crystal  space group  case  method  remark  result
Ge  Fd-3m  ordered alloy with S on 1 of 16 Ge sites, neutral Ge15S cell of symmetry R3m  PBEsol  -  mean lattice constant a (of the host's cell) 5.705 Å
aqueous cleavage of the Si-N bond of SiH(OH)<sub>2</sub>-NHSiH<sub>3</sub> (a cluster model of silicon nitride) by the HO<sub>2</sub>⁻ anion with its O-O bond intact  -  3 further explicit waters, etchant at 1 mol/L, associative path  ωB97M-V/SMD//B3LYP-D4  this method missed its lab check  Gibbs energy of the reactant complex relative to the separated reactants (25 °C) -10.7 kJ/mol; Gibbs energy of the first transition state relative to the separated reactants (Si-O forms, 25 °C) 17.4 kJ/mol; Gibbs energy of the first intermediate relative to the separated reactants (adduct, 25 °C) 6.4 kJ/mol; Gibbs energy of the second transition state relative to the separated reactants (H transfer, 25 °C) 25.4 kJ/mol; Gibbs energy of the second intermediate relative to the separated reactants (adduct, 25 °C) 12.3 kJ/mol; Gibbs energy of the third transition state relative to the separated reactants (Si-N breaks, 25 °C) 12.6 kJ/mol
(111)-oriented TiN with one NH on every N site of the next growth layer  -  C atom (in C4H10AlO; bonded to H, O and 2 C) of the adsorbed product of the step N-H* + AlMe2(OiPr) → N-AlMe(OiPr)* + CH4, coverage 1.08 per nm²  r2SCAN on r2SCAN+rVV10 geometries  an idealized termination; the product may have lower forms  Bader charge of C (ground state) 0.65 e
AlSb  F-43m  Nb on Al's site  DD-RSH-CAM  a further charge may be stable; a charge may not be stable  highest stable charge 1 e
H_i defect in amorphous Ga-Zn oxide, cation ratio Ga:Zn = 1:1  -  162-atom sample no. 7  HISS  a learned potential made the glass; the activation energy is too high, to judge by measurements  long-range migration barrier from the deepest site (charge +1) 1.29 eV
SiO<sub>2</sub> on Si<sub>0.75</sub>Ge<sub>0.25</sub>(110) coherently strained to Si  -  Si dangling bond (backed by three Si, a centre of the Pb family) near the interface, 0.9 Å into the Si0.75Ge0.25 from interface 1, total charge 0, reaction: Si• + HCl → Si-Cl + H  LC-ωPBE  one path at one site in one model; not checked against measurements  reaction energy from separated reactants to separated products 0.68 eV
pristine monoclinic ZrO<sub>2</sub>(-111)  -  Br atom (bonded to H, and to Zr of the surface) of intact adsorbed HBr, coverage 0.75 per nm²  r2SCAN ΔSCF on r2SCAN+rVV10 geometries  its lab check passed, but had no case like this; at best metastable, as a reacted form is lower  core-level Br 3d5/2 binding energy (from the vacuum level of the adsorbate-free surface, calibrated to one measured line) 76.76 eV
zinc-blende GaAs  F-43m  C on As's site next to Se on As's site, charge 0, Cs symmetry, local vibrational mode: the highest of 3, mainly a stretch of Ga-C  r2SCAN  -  share of the mode's kinetic energy (on the defect's C) 0.94; share of the mode's kinetic energy (on a Ga 2.03 Å from the defect's C) 0.04; angle of the motion from a ⟨111⟩ direction (for the defect's C) 25 degrees
anatase TiO2  I41/amd  N on O's site, net spin 2 μB at charge +3 and 1 μB at charge +2, in a metastable form at charge +2  HSE06  one charge is never the lowest (negative U); the host also self-traps holes; such barriers missed their lab check, and real ones can be far lower  classical capture barrier from the configuration-coordinate curves (hole capture at charge +2) 0.11 eV; Marcus capture barrier (hole capture at charge +2) 0.09 eV
amorphous HfO<sub>2</sub> with 6.7 F atoms/nm²  -  surface F atom (bonded to Hf; accepting an H bond from N; 1.7 Å below the adsorbate-free surface's top heavy atom) beside intact adsorbed N2H4, coverage 0.84 per nm²  HSE06 ΔSCF on r2SCAN+rVV10 geometries  its lab check passed, but had no case like this; one small patch, and a learned potential made the glass; the surface is metastable, as it has a lower form; a bond of the surface opens  core-level F 1s binding energy (from the vacuum level of the adsorbate-free surface, calibrated to one measured line) 690.76 eV
B4C  Cm  interstitial Mn, with the pure elements as reservoirs  HSE06  a lower state may be missing; a hybrid suits this metal reservoir poorly; not checked against measurements  formation energy with Fermi level in mid gap 4.14 eV; most stable charge with Fermi level in mid gap 1 e; formation energy with Fermi level at valence band top (charge +2) 0.96 eV; formation energy with Fermi level at valence band top (charge +1) 2.24 eV; formation energy with Fermi level at valence band top (charge 0) 4.21 eV; formation energy with Fermi level at valence band top (charge -1) 7.10 eV
carbon (C)  Fd-3m, #227  substitutional S (SC), charge +1, spin 1/2, about C3v symmetry, nucleus: C with 4 C at 1.54 to 1.56 Å, 2.94 Å from the atom with the most spin, mean of 3 alike  r2SCAN on HSE06 geometries  -  net spin on the atom (in its Voronoi cell) 0.008 electrons
Si self-diffusion along the Σ5 (001) twist grain boundary in diamond-cubic Si  -  charge 0  PBEsol  not checked against measurements  activation energy including any defect formation (along [310]) 2.81 eV; activation energy including any defect formation (along [-130]) 2.88 eV
nitrogen substituting for oxygen near the interface of amorphous HfO<sub>2</sub> on amorphous InGa<sub>3</sub>Zn<sub>2</sub>O<sub>8</sub>  -  0.6 Å into the amorphous InGa3Zn2O8 from interface 1  HSE06  one site in one model; shallow levels aren't counted; includes a wider rearrangement of the stack; a more oxidized form may be more stable  stable charge with the Fermi level at the VBM of amorphous InGa3Zn2O8 5 e; stable charge with the Fermi level at the CBM of amorphous InGa3Zn2O8 -1 e
copper (Cu)  Fm-3m, #225  atomic phosphorus adsorbed on the (100) surface, unreconstructed, with the step along [011], on the vicinal (9 -1 1) surface with terraces 11.4 Å wide, one P per 7.6 Å of step, with P at the step, bonded to 2 Cu of the step's foot, 2 Cu of the terrace and 1 Cu of the step's edge  PBEsol  -  height above the unrelaxed step edge -0.34 Å; offset from the unrelaxed step edge towards the lower terrace 2.44 Å; shortest P-Cu distance 2.28 Å
interstitial H near the interface of HfO2 on GaN(0001)  -  2.4 Å into the GaN from interface 2, the N face, (000-1), of GaN against HfO2, bonded to 1 N at charge +1, bonded to 3 Ga at charge -1  HSE06  one site in one model; a metastable level; this method missed its lab check; includes rebonding  vertical level above valence band of GaN (charge 0 to -1) 2.60 eV; relaxation energy after the vertical transition (charge 0 to -1) 1.13 eV; vertical level above valence band of GaN (charge -1 to 0) 0.64 eV; relaxation energy after the vertical transition (charge -1 to 0) 0.83 eV; mass-weighted displacement ΔQ between the charge states (0/-1) 2.8 amu^½ Å